First-principles data

When the etch step (*O)3Si(OH) + HF(g) + H2O(g) → (*O)3SiF + H2O(g) + H2O(g) (HF replacing OH, with H2O as the proton's relay) on α-quartz SiO2(10-10) with 7.6 × 10¹⁴ vicinal silanols cm⁻² (simulation cell of 1.31 nm²) is calculated with HSE06-D3(BJ)//r2SCAN+rVV10 with a ωB97M-V cluster correction (remark: not checked against measurements), the ΔE_ads of the co-adsorbed reactant pair (negative if favorable) is -1.25 eV, the reaction energy from separated reactants to separated products is 0.05 eV, the reaction energy from separated reactants to adsorbed products is -1.33 eV and the desorption energy E_des of both gas-phase products is 1.38 eV.
When the etch step (*N)SiF3 + HF(g) + HF(g) → *NH + HF(g) + SiF4(g) (HF breaking the last Si-N back bond, with a second HF as the proton's relay; once the site has reacted with 2 HF; the site also has a dative bond to *NH2) on a-Si3N4 surface model with 4.3 NH2 sites and 4.3 NH sites per nm² (pentacoordinate Si, starting bonds 1.61/1.61/1.63 Å to F and 1.73/2.15 Å to N, dissociation of the 1.73 Å bond, 1.16 nm² per cell) is calculated with rev-vdW-DF2//r2SCAN+rVV10 (remark: not checked against measurements; one patch of a glass that a learned potential made; one site of one small amorphous model; the surface is metastable, as it has a lower form), the ΔE_ads of the co-adsorbed reactant pair (negative if favorable) is -1.41 eV.
We ran r2SCAN+rVV10 on the etch step (*Ge)GeF3 + HF(g) + HF(g) → *GeH + GeF4(g) + HF(g) (HF breaking the last Ge-Ge back bond, with a second HF as the proton's relay; once the site has reacted with 2 HF) on Ge(111) surface with each topmost Ge atom bonded to one H atom (simulation cell of 1.25 nm²) (remark: not checked against measurements) and found that its ΔE_ads of the co-adsorbed reactant pair (negative if favorable) is -0.93 eV and its E(separated products) − E(separated reactants) at the best site found is 0.21 eV.